First-principles data

formula	case	theory	remark	result
the aqueous cleavage of the Al-O bond of AlF2(H2O)-OAl(OH)2(H2O) (a cluster model of Al2O3) by H3PO4	3 further explicit waters, etchant at 1 mol/L, a path on which the metal first binds the new group	LC-ωPBE-D3(BJ)/SMD//B3LYP-D4	this method missed its lab check; includes the metal's uptake of water; the metal may hold too few waters; forms with a further bridge, which can be much lower, were left out	relative Gibbs energy of the pre-reactive complex (25 °C, separated reactants as zero) -12.1 kJ/mol; G(TS1) − G(separated reactants) for Al–O formation at 25 °C -0.1 kJ/mol; relative Gibbs energy ΔG of the intermediate (bond uncleaved, incoming non-water group bound to the metal, 25 °C, separated reactants as zero) -44.4 kJ/mol; Gibbs free energy of TS2 (Al–O bond cleavage) relative to the separated reactants at 25 °C -9.2 kJ/mol; Gibbs free energy change from the separated reactants to the product complex at 25 °C -32.9 kJ/mol
oxidation of the Ge–Si bond in the SiGe cluster model GeH₃-SiH₃ by H₂O₂ in aqueous solution	reactants plus 3 explicit H2O, etchant conc. 1 M, multistep oxidative route	r²SCAN-D4/SMD//B3LYP-D4	this method missed its lab check	relative Gibbs energy of the pre-reactive complex (25 °C, separated reactants as zero) 25.1 kJ/mol; G(intermediate) − G(separated reactants) with the bond still intact at 25 °C 85.5 kJ/mol; Gibbs energy of the second transition state relative to the separated reactants (Ge-O forms, Ge-Si breaks, O-O breaks and H transfer, 25 °C) 89.3 kJ/mol; Gibbs free energy change from the separated reactants to the product complex at 25 °C -395.9 kJ/mol
Si–Si bond cleavage by aqueous OH⁻ at the (100)-like SiHF-Si edge site of the H-terminated Si10 cage cluster	3 extra explicit H2O, [etchant] = 1 M, associative pathway	LC-ωPBE-D3(BJ)/SMD//B3LYP-D4	this method missed its lab check	relative Gibbs energy of the pre-reactive complex (25 °C, separated reactants as zero) 44.2 kJ/mol; free energy of intermediate 1 (adduct) at 25 °C with respect to the separated reactants -16.2 kJ/mol; ΔG(IM2) relative to isolated reactants (bond cleaved, new group on central atom, T = 25 °C) -0.8 kJ/mol; free energy of the H-transfer transition state TS3 relative to the isolated reactants at 25 °C 7.8 kJ/mol; Gibbs free energy change from the separated reactants to the product complex at 25 °C -84.4 kJ/mol
H₃PO₄-induced splitting of the Si–N bond in a water-solvated silicon nitride cluster (Si(NH₂)(OH)₂-NHSiH₃)	3 extra explicit H2O, [etchant] = 1 M, associative pathway	LC-ωPBE-D3(BJ)/SMD//B3LYP-D4	this method missed its lab check	relative Gibbs energy of the pre-reactive complex (25 °C, separated reactants as zero) -12.7 kJ/mol; G(TS1) − G(separated reactants) for Si–O formation at 25 °C 10.8 kJ/mol; free energy of intermediate 1 (adduct) at 25 °C with respect to the separated reactants -39.1 kJ/mol; G_rel of the 2nd TS (H transfer, 25 °C, reference: reactants at infinite separation) -14.1 kJ/mol; Gibbs energy ΔG of the 2nd intermediate (addition complex) relative to the infinitely separated reactants at 25 °C -39.9 kJ/mol; TS3 free energy vs. free reactants (Si-N bond rupture, 25 °C) -13.6 kJ/mol
In–O bond cleavage in InF₂(H₂O)-OIn(OH)₂(H₂O) (a cluster model of In₂O₃) by HCl in aqueous solution	1 M pre-complexed etchant, +3 explicit H2O, new metal-ligand bond forms first	r²SCAN-D4/SMD//B3LYP-D4	this method missed its lab check; includes the metal's uptake of water; the metal may hold too few waters; forms with a further bridge, which can be much lower, were left out	relative Gibbs energy of the pre-reactive complex (25 °C, separated reactants as zero) -118.5 kJ/mol; G(TS1) − G(separated reactants) for In–Cl formation at 25 °C -71.8 kJ/mol; relative Gibbs energy ΔG of the intermediate (bond uncleaved, incoming non-water group bound to the metal, 25 °C, separated reactants as zero) -128.1 kJ/mol; Gibbs free energy of TS2 (In–O bond cleavage) relative to the separated reactants at 25 °C -80.9 kJ/mol; Gibbs free energy change from the separated reactants to the product complex at 25 °C -88.7 kJ/mol
the aqueous cleavage of the Si-O bond of Si(CH3)(OH)2-OSiH3 (a cluster model of a low-k organosilicate) by F⁻	3 further explicit waters, etchant at 1 mol/L, associative path	LC-ωPBE-D3(BJ)/SMD//B3LYP-D4	this method missed its lab check	relative Gibbs energy of the pre-reactive complex (25 °C, separated reactants as zero) 23.8 kJ/mol; G(TS1) − G(separated reactants) for Si–F formation at 25 °C 68.0 kJ/mol; ΔG_IM relative to the sum of the isolated reactants (adduct intermediate, T = 25 °C) 52.4 kJ/mol; Gibbs free energy of TS2 (Si–O bond cleavage) relative to the separated reactants at 25 °C 74.8 kJ/mol; Gibbs free energy change from the separated reactants to the product complex at 25 °C 42.8 kJ/mol
the aqueous cleavage of the Ga-O bond of GaF2(H2O)-OGa(OH)2(H2O) (a cluster model of Ga2O3) by F⁻	3 further explicit waters, etchant at 1 mol/L, a path on which the metal first binds the new group	PBE0-D3(BJ)/SMD//B3LYP-D4	this method missed its lab check; includes the metal's uptake of water; the metal may hold too few waters; forms with a further bridge, which can be much lower, were left out	relative Gibbs energy of the pre-reactive complex (25 °C, separated reactants as zero) -13.7 kJ/mol; G(TS1) − G(separated reactants) for Ga–F formation at 25 °C 8.3 kJ/mol; relative Gibbs energy ΔG of the intermediate (bond uncleaved, incoming non-water group bound to the metal, 25 °C, separated reactants as zero) -24.5 kJ/mol; Gibbs free energy of TS2 (Ga–O bond cleavage) relative to the separated reactants at 25 °C 2.2 kJ/mol; Gibbs free energy change from the separated reactants to the product complex at 25 °C -17.4 kJ/mol
Si–Si bond rupture in aqueous medium with HF₂⁻ as the etching species (silicon represented by the cluster Si(OH)₃–SiH₃)	3 extra explicit H2O, [etchant] = 1 M, associative pathway	DLPNO-CCSD(T)/CBS//B3LYP-D4 plus ωB97M-V/SMD solvation	this method missed its lab check	relative Gibbs energy of the pre-reactive complex (25 °C, separated reactants as zero) 11.7 kJ/mol; G(TS1) − G(separated reactants) for Si–F formation at 25 °C 55.4 kJ/mol; ΔG_IM relative to the sum of the isolated reactants (adduct intermediate, T = 25 °C) 29.4 kJ/mol; G_rel(TS2) for Si-Si scission and H transfer (T = 25 °C, isolated reactants = 0) 49.1 kJ/mol; Gibbs free energy change from the separated reactants to the product complex at 25 °C -122.9 kJ/mol
Ga–O bond cleavage in Ga(OH)₂(H₂O)-OGa(OH)₂(H₂O) (a cluster model of Ga₂O₃) by H₃PO₄ in aqueous solution	pathway with the entering group first bound to the metal, at 1 M etchant with 3 more explicit waters	ωB97M-V/C-PCM//B3LYP-D4	this method missed its lab check; includes the metal's uptake of water; the metal may hold too few waters; forms with a further bridge, which can be much lower, were left out	relative Gibbs energy of the pre-reactive complex (25 °C, separated reactants as zero) -4.2 kJ/mol; G(TS1) − G(separated reactants) for Ga–O formation at 25 °C 2.6 kJ/mol; relative Gibbs energy ΔG of the intermediate (bond uncleaved, incoming non-water group bound to the metal, 25 °C, separated reactants as zero) -55.0 kJ/mol; Gibbs free energy of TS2 (Ga–O bond cleavage) relative to the separated reactants at 25 °C -10.2 kJ/mol; Gibbs free energy change from the separated reactants to the product complex at 25 °C -30.8 kJ/mol
aqueous cleavage of the Si-H bond of SiH(SiH3)2-H (a cluster model of silicon) by HF with acetic acid	associative reaction path, 1 M etchant as a preformed complex, 3 added explicit waters	ωB97M-V/C-PCM//B3LYP-D4	this method missed its lab check	relative Gibbs energy of the pre-reactive complex (25 °C, separated reactants as zero) 36.2 kJ/mol; ΔG_IM relative to the sum of the isolated reactants (adduct intermediate, T = 25 °C) 102.8 kJ/mol; Gibbs free energy change from the separated reactants to the product complex at 25 °C -32.6 kJ/mol
the aqueous cleavage of the Si-N bond of Si(NHSiH3)2(NH2)-NHSiH3 (a cluster model of silicon nitride) by HF2⁻	3 further explicit waters, etchant at 1 mol/L, associative path	LC-ωPBE-D3(BJ)/SMD//B3LYP-D4	this method missed its lab check	relative Gibbs energy of the pre-reactive complex (25 °C, separated reactants as zero) 18.8 kJ/mol; G(TS1) − G(separated reactants) for Si–F formation at 25 °C 37.2 kJ/mol; free energy of intermediate 1 (adduct) at 25 °C with respect to the separated reactants -26.4 kJ/mol; Gibbs energy ΔG at 25 °C of transition state 2 (2 hydrogen transfers) referenced to infinitely separated reactants 47.2 kJ/mol; Gibbs energy ΔG of the 2nd intermediate (addition complex) relative to the infinitely separated reactants at 25 °C 47.2 kJ/mol; relative free energy ΔG of the adduct INT3 at 25 °C with the separated reactants as reference 15.3 kJ/mol
Ge–O bond cleavage in Ge(OH)₂F-OGe(OH)₃ (a cluster model of GeO₂) by HF together with H₃O⁺ in aqueous solution	associative reaction path, 1 M etchant as a preformed complex, 3 added explicit waters	r²SCAN-D4/SMD//B3LYP-D4	this method missed its lab check	relative Gibbs energy of the pre-reactive complex (25 °C, separated reactants as zero) 6.9 kJ/mol; G(TS1) − G(separated reactants) for Ge–F formation at 25 °C 20.9 kJ/mol; free energy of intermediate 1 (adduct) at 25 °C with respect to the separated reactants -1.6 kJ/mol; G_rel of the 2nd TS (H transfer, 25 °C, reference: reactants at infinite separation) -2.7 kJ/mol; Gibbs energy ΔG of the 2nd intermediate (addition complex) relative to the infinitely separated reactants at 25 °C -0.4 kJ/mol; Gibbs free energy change from the separated reactants to the product complex at 25 °C -8.3 kJ/mol
oxidative attack of H₂O₂ together with HF on the Si–Si bond of the silicon model cluster Si(OH)₃-SiH₃ in water	3 extra waters included explicitly, relative to the preassociated etchant at 1 M, multistep oxidation path	ωB97M-V/C-PCM//B3LYP-D4	this method missed its lab check	relative Gibbs energy of the pre-reactive complex (25 °C, separated reactants as zero) 13.9 kJ/mol; G(TS1) − G(separated reactants) for Si–O bond formation with H transfer at 25 °C 73.2 kJ/mol; ΔG_IM relative to the sum of the isolated reactants (adduct intermediate, T = 25 °C) 65.7 kJ/mol; Gibbs free energy change from the free reactants to the second transition state (Si–O bond forms as the Si–Si and O–O bonds break, with 2 hydrogen transfers) at 25 °C 98.6 kJ/mol; Gibbs free energy change from the separated reactants to the product complex at 25 °C -546.8 kJ/mol
aqueous cleavage of the Si-O bond of Si((CH2)3NH2)(OH)2-OSiH3 (a cluster model of a low-k film or a silane's monolayer) by HF with H3O⁺	associative reaction path, 1 M etchant as a preformed complex, 3 added explicit waters	PBE0-D3(BJ)/SMD//B3LYP-D4	this method missed its lab check	relative Gibbs energy of the pre-reactive complex (25 °C, separated reactants as zero) -41.4 kJ/mol; G(TS1) − G(separated reactants) for Si–F formation at 25 °C 6.5 kJ/mol; free energy of intermediate 1 (adduct) at 25 °C with respect to the separated reactants -2.3 kJ/mol; Gibbs energy ΔG of the 2nd intermediate (addition complex) relative to the infinitely separated reactants at 25 °C -13.6 kJ/mol; TS3 free energy vs. free reactants (Si-O bond rupture, 25 °C) -7.9 kJ/mol; Gibbs free energy change from the separated reactants to the product complex at 25 °C -47.1 kJ/mol
aqueous cleavage of the Si-O bond of Si(C(CH3)3)(OH)2-OSiH3 (a cluster model of a low-k film or a silane's monolayer) by OH⁻	3 extra explicit H2O, [etchant] = 1 M, associative pathway	ωB97M-V/SMD//B3LYP-D4	this method missed its lab check	relative Gibbs energy of the pre-reactive complex (25 °C, separated reactants as zero) -13.3 kJ/mol; G(TS1) − G(separated reactants) for Si–O formation at 25 °C 60.9 kJ/mol; ΔG_IM relative to the sum of the isolated reactants (adduct intermediate, T = 25 °C) 38.1 kJ/mol; Gibbs free energy of TS2 (Si–O bond cleavage) relative to the separated reactants at 25 °C 50.2 kJ/mol; Gibbs free energy change from the separated reactants to the product complex at 25 °C -7.7 kJ/mol
the aqueous cleavage of the In-N bond of In(OH)F(H2O)-NHIn(OH)2(H2O) (a cluster model of InN) by water	3 further explicit waters, in pure water, hydrolysis	ωB97M-V/C-PCM//B3LYP-D4	this method missed its lab check; includes the metal's uptake of water; the metal may hold too few waters; forms with a further bridge, which can be much lower, were left out	relative Gibbs energy of the pre-reactive complex (25 °C, separated reactants as zero) -50.5 kJ/mol; Gibbs free energy of activation for In–N bond cleavage at 25 °C relative to the separated reactants 20.3 kJ/mol; Gibbs free energy change from the separated reactants to the product complex at 25 °C -63.0 kJ/mol
OH⁻ attack on a GeCl₂(OH)-OGeH₃ cluster representing GeO₂ with Ge–O bond rupture in aqueous medium	3 extra explicit H2O, [etchant] = 1 M, associative pathway	ωB97M-V/SMD//B3LYP-D4	this method missed its lab check	relative Gibbs energy of the pre-reactive complex (25 °C, separated reactants as zero) -22.9 kJ/mol; G_rel of the 1st TS (Ge–O formation with 2-fold H transfer, 25 °C, separated reactants as reference) 15.0 kJ/mol; free energy of intermediate 1 (adduct) at 25 °C with respect to the separated reactants -64.2 kJ/mol; ΔG(separated reactants → transition state 2) for forming the Ge–O bond at 25 °C -30.8 kJ/mol; Gibbs energy ΔG of the 2nd intermediate (addition complex) relative to the infinitely separated reactants at 25 °C -37.0 kJ/mol; relative free energy of TS3 (3 H transfers, 25 °C, isolated reactants = 0) -6.7 kJ/mol
breaking of the silicon–oxygen bond of Si(OH)₃–OB(OH)₂, a molecular model of borosilicate glass, by the F⁻ anion in water	3 extra explicit H2O, [etchant] = 1 M, associative pathway	r²SCAN-D4/SMD//B3LYP-D4	this method missed its lab check	relative Gibbs energy of the pre-reactive complex (25 °C, separated reactants as zero) -2.4 kJ/mol; G(TS1) − G(separated reactants) for Si–F formation at 25 °C 28.1 kJ/mol; ΔG_IM relative to the sum of the isolated reactants (adduct intermediate, T = 25 °C) 5.9 kJ/mol; Gibbs free energy of TS2 (Si–O bond cleavage) relative to the separated reactants at 25 °C 36.5 kJ/mol; Gibbs free energy change from the separated reactants to the product complex at 25 °C 2.9 kJ/mol
splitting of Si(OH)F₂-OSi(OH)₃ (model cluster for SiO₂) at its Si–O bond by the HF₂⁻ anion together with the NH₄⁺ cation in aqueous medium	associative reaction path, 1 M etchant as a preformed complex, 3 added explicit waters	ωB97M-V/SMD//B3LYP-D4	this method missed its lab check	relative Gibbs energy of the pre-reactive complex (25 °C, separated reactants as zero) 5.0 kJ/mol; G(TS1) − G(separated reactants) for Si–F formation at 25 °C 14.4 kJ/mol; free energy of intermediate 1 (adduct) at 25 °C with respect to the separated reactants -10.7 kJ/mol; Gibbs free energy of TS2 (Si–F bond formation with H transfer) relative to the separated reactants at 25 °C 25.4 kJ/mol; Gibbs energy ΔG of the 2nd intermediate (addition complex) relative to the infinitely separated reactants at 25 °C 13.2 kJ/mol; relative free energy ΔG of the adduct INT3 at 25 °C with the separated reactants as reference -4.0 kJ/mol
the aqueous cleavage of the Ti-O bond of Ti(OH)3-OTi(OH)3 (a cluster model of TiO2) by HCl	3 further explicit waters, etchant at 1 mol/L, its parts already together, a path on which the metal first binds the new group	ωB97M-V/C-PCM//B3LYP-D4	this method missed its lab check; includes the metal's uptake of water; the metal may hold too few waters; forms with a further bridge, which can be much lower, were left out	relative Gibbs energy of the pre-reactive complex (25 °C, separated reactants as zero) -24.0 kJ/mol; G(TS1) − G(separated reactants) for Ti–Cl formation at 25 °C -22.0 kJ/mol; G(first intermediate) − G(separated reactants) at 25 °C (intermediate with the bond intact and a new non-water group on the metal) -28.6 kJ/mol; G_rel of the 2nd TS (H transfer, 25 °C, reference: reactants at infinite separation) 22.9 kJ/mol; Gibbs free energy of the second intermediate (bond intact, new non-water ligand on the metal) relative to the separated reactants at 25 °C 3.3 kJ/mol; TS3 free energy vs. free reactants (Ti-O bond rupture, 25 °C) 21.5 kJ/mol
wet-etch step in which aqueous HF₂⁻ breaks the Ge-Si bond of Ge(OSiH₃)(SiH₃)₂-SiH₃ (cluster model for SiGe with native oxide on top)	3 extra explicit H2O, [etchant] = 1 M, associative pathway	ωB97M-V/C-PCM//B3LYP-D4	this method missed its lab check	relative Gibbs energy of the pre-reactive complex (25 °C, separated reactants as zero) 38.6 kJ/mol; G_rel of the 1st TS (Ge–F formation with 2-fold H transfer, 25 °C, separated reactants as reference) 43.0 kJ/mol; ΔG_IM relative to the sum of the isolated reactants (adduct intermediate, T = 25 °C) 39.3 kJ/mol; Gibbs energy of the second transition state relative to the separated reactants (Ge-F forms, Ge-Si breaks and 2 H transfers, 25 °C) 149.6 kJ/mol; Gibbs free energy change from the separated reactants to the product complex at 25 °C -4.0 kJ/mol
OH⁻ attack on a B(OH)₂-NHSiH₃ cluster representing SiBN with B–N bond rupture in aqueous medium	3 extra explicit H2O, [etchant] = 1 M, associative pathway	PBE0-D3(BJ)/SMD//B3LYP-D4	this method missed its lab check	relative Gibbs energy of the pre-reactive complex (25 °C, separated reactants as zero) 1.9 kJ/mol; G(TS1) − G(separated reactants) for B–O bond formation with H transfer at 25 °C 58.8 kJ/mol; free energy of intermediate 1 (adduct) at 25 °C with respect to the separated reactants 17.9 kJ/mol; G_rel of the 2nd TS (H transfer, 25 °C, reference: reactants at infinite separation) 32.5 kJ/mol; Gibbs energy ΔG of the 2nd intermediate (addition complex) relative to the infinitely separated reactants at 25 °C 32.0 kJ/mol; TS3 free energy vs. free reactants (B-N bond rupture, 25 °C) 34.2 kJ/mol
F⁻-induced Si–N bond scission in Si(NH₂)₂(OH)-NHSiH₃ (a cluster representing silicon nitride) in water	3 extra explicit H2O, [etchant] = 1 M, associative pathway	r²SCAN-D4/SMD//B3LYP-D4	this method missed its lab check	relative Gibbs energy of the pre-reactive complex (25 °C, separated reactants as zero) 16.3 kJ/mol; G(TS1) − G(separated reactants) for Si–F formation at 25 °C 45.7 kJ/mol; free energy of intermediate 1 (adduct) at 25 °C with respect to the separated reactants 27.6 kJ/mol; G_rel of the 2nd TS (H transfer, 25 °C, reference: reactants at infinite separation) 54.9 kJ/mol; Gibbs energy ΔG of the 2nd intermediate (addition complex) relative to the infinitely separated reactants at 25 °C 53.1 kJ/mol; free energy of the third transition state (Si-N bond breaking with hydrogen transfer) with respect to the isolated reactants at 25 °C 57.9 kJ/mol
rupture of the Si–O linkage of SiF₃-OSi(OH)₃ (a molecular model of SiO₂) on attack by HF together with H₃PO₄ in water	associative reaction path, 1 M etchant as a preformed complex, 3 added explicit waters	ωB97M-V/SMD//B3LYP-D4	this method missed its lab check	relative Gibbs energy of the pre-reactive complex (25 °C, separated reactants as zero) 28.5 kJ/mol; G(TS1) − G(separated reactants) for Si–F bond formation with H transfer at 25 °C 34.6 kJ/mol; free energy of intermediate 1 (adduct) at 25 °C with respect to the separated reactants 4.3 kJ/mol; ΔG(separated reactants → transition state 2) for forming the Si–O bond at 25 °C 26.0 kJ/mol; Gibbs energy ΔG of the 2nd intermediate (addition complex) relative to the infinitely separated reactants at 25 °C 10.2 kJ/mol; relative free energy ΔG of the adduct INT3 at 25 °C with the separated reactants as reference 11.9 kJ/mol
the aqueous oxidation of the Si-Si bond of SiH2(OH)-SiH3 (a cluster model of silicon) by peracetic acid	3 further explicit waters, etchant at 1 mol/L, multistep oxidation	r²SCAN-D4/SMD//B3LYP-D4	this method missed its lab check	relative Gibbs energy of the pre-reactive complex (25 °C, separated reactants as zero) 16.4 kJ/mol; ΔG_IM relative to the sum of the isolated reactants (adduct intermediate, T = 25 °C) 54.1 kJ/mol; Gibbs free energy change from the free reactants to the second transition state (Si–O bond forms as the Si–Si and O–O bonds break) at 25 °C 44.1 kJ/mol; Gibbs free energy change from the separated reactants to the product complex at 25 °C -510.0 kJ/mol
Si-H bond cleavage in SiH₂(SiH₃)-H (Si cluster model) by aqueous F⁻	3 extra explicit H2O, [etchant] = 1 M, associative pathway	PBE0-D3(BJ)/SMD//B3LYP-D4	this method missed its lab check	relative Gibbs energy of the pre-reactive complex (25 °C, separated reactants as zero) 32.1 kJ/mol; G(TS1) − G(separated reactants) for Si–F formation at 25 °C 65.0 kJ/mol; ΔG_IM relative to the sum of the isolated reactants (adduct intermediate, T = 25 °C) 59.1 kJ/mol; free energy of the second transition state (Si–H bond breaking and hydrogen transfer) with respect to the isolated reactants at 25 °C 106.6 kJ/mol; Gibbs free energy change from the separated reactants to the product complex at 25 °C -1.9 kJ/mol
HF₂⁻ attack on a Ti(OH)₃-OTi(OH)₃ cluster representing TiO₂ with Ti–O bond rupture in aqueous medium	pathway with the entering group first bound to the metal, at 1 M etchant with 3 more explicit waters	r²SCAN-D4/SMD//B3LYP-D4	this method missed its lab check; includes the metal's uptake of water; the metal may hold too few waters; forms with a further bridge, which can be much lower, were left out	relative Gibbs energy of the pre-reactive complex (25 °C, separated reactants as zero) -14.7 kJ/mol; G(TS1) − G(separated reactants) for Ti–F bond formation with H transfer at 25 °C 2.3 kJ/mol; G(first intermediate) − G(separated reactants) at 25 °C (intermediate with the bond intact and a new non-water group on the metal) -42.2 kJ/mol; ΔG(separated reactants → transition state 2) for forming the Ti–F bond at 25 °C -14.9 kJ/mol; Gibbs free energy of the second intermediate (bond intact, new non-water ligand on the metal) relative to the separated reactants at 25 °C -56.3 kJ/mol; free energy of the H-transfer transition state TS3 relative to the isolated reactants at 25 °C -16.9 kJ/mol
the aqueous cleavage of the Si-N bond of Si(OSiH3)2(NH2)-NHSiH3 (a cluster model of silicon oxynitride) by acid hydrolysis with H3O⁺	3 further explicit waters, etchant at 1 mol/L, associative path	PBE0-D3(BJ)/SMD//B3LYP-D4	this method missed its lab check	relative Gibbs energy of the pre-reactive complex (25 °C, separated reactants as zero) -4.2 kJ/mol; G(TS1) − G(separated reactants) for Si–O formation at 25 °C 28.6 kJ/mol; free energy of intermediate 1 (adduct) at 25 °C with respect to the separated reactants 2.1 kJ/mol; Gibbs energy ΔG of the 2nd intermediate (addition complex) relative to the infinitely separated reactants at 25 °C 12.0 kJ/mol; free energy of the H-transfer transition state TS3 relative to the isolated reactants at 25 °C 12.2 kJ/mol; relative free energy ΔG of the adduct INT3 at 25 °C with the separated reactants as reference -25.0 kJ/mol
aqueous-phase hydrolysis of the Si-O linkage by H₃O⁺ in the Si(CH₃)₂(OH)-OSiH₃ cluster representing a low-κ organosilicate dielectric	3 extra explicit H2O, [etchant] = 1 M, associative pathway	PBE0-D3(BJ)/SMD//B3LYP-D4	this method missed its lab check; probably too high, as the hydronium must stay beside the bond	relative Gibbs energy of the pre-reactive complex (25 °C, separated reactants as zero) 26.0 kJ/mol; G(TS1) − G(separated reactants) for Si–O bond formation with H transfer at 25 °C 103.3 kJ/mol; ΔG_IM relative to the sum of the isolated reactants (adduct intermediate, T = 25 °C) 95.4 kJ/mol; ΔG‡ of the second TS (Si–O scission with H transfer, 25 °C) measured from the separated reactants 102.4 kJ/mol; Gibbs free energy change from the separated reactants to the product complex at 25 °C 41.5 kJ/mol
aqueous cleavage of the Si-O bond of Si(OSiH3)(OH)2-OSiH3 (a cluster model of SiO2) by water (helped by NH4⁺)	3 extra explicit H2O, [etchant] = 1 M, associative pathway	r²SCAN-D4/SMD//B3LYP-D4	this method missed its lab check	relative Gibbs energy of the pre-reactive complex (25 °C, separated reactants as zero) 11.5 kJ/mol; free energy of intermediate 1 (adduct) at 25 °C with respect to the separated reactants 59.8 kJ/mol; G_rel of the 2nd TS (H transfer, 25 °C, reference: reactants at infinite separation) 78.8 kJ/mol; Gibbs energy ΔG of the 2nd intermediate (addition complex) relative to the infinitely separated reactants at 25 °C 80.0 kJ/mol; relative free energy ΔG of the adduct INT3 at 25 °C with the separated reactants as reference 70.0 kJ/mol; Gibbs free energy change at 25 °C on going from the separated reactants to transition state 4 (breaking of the Si-O bond) 74.3 kJ/mol
hydrolytic Si–N scission by the acid H₃O⁺(aq) in a Si(NH₂)F₂-NH₂ cluster representing silicon nitride	3 extra explicit H2O, [etchant] = 1 M, associative pathway	LC-ωPBE-D3(BJ)/SMD//B3LYP-D4	this method missed its lab check	relative Gibbs energy of the pre-reactive complex (25 °C, separated reactants as zero) 32.7 kJ/mol; free energy of intermediate 1 (adduct) at 25 °C with respect to the separated reactants -14.8 kJ/mol; G_rel of the 2nd TS (H transfer, 25 °C, reference: reactants at infinite separation) -18.2 kJ/mol; Gibbs energy ΔG of the 2nd intermediate (addition complex) relative to the infinitely separated reactants at 25 °C -25.5 kJ/mol; relative free energy ΔG of the adduct INT3 at 25 °C with the separated reactants as reference -26.6 kJ/mol; ΔG(INT4) vs. separated reactants (adduct, 25 °C) -69.1 kJ/mol
splitting of Si(OH)₂F-OSi(OH)₃ (model cluster for SiO₂) at its Si–O bond by the OH⁻ anion together with the N(CH₃)₄⁺ cation in aqueous medium	associative reaction path, 1 M etchant as a preformed complex, 3 added explicit waters	ωB97M-V/C-PCM//B3LYP-D4	this method missed its lab check	relative Gibbs energy of the pre-reactive complex (25 °C, separated reactants as zero) -55.4 kJ/mol; G(TS1) − G(separated reactants) for Si–O bond formation with H transfer at 25 °C -20.5 kJ/mol; ΔG_IM relative to the sum of the isolated reactants (adduct intermediate, T = 25 °C) -61.9 kJ/mol; Gibbs free energy of TS2 (Si–O bond cleavage) relative to the separated reactants at 25 °C -14.0 kJ/mol; Gibbs free energy change from the separated reactants to the product complex at 25 °C -40.2 kJ/mol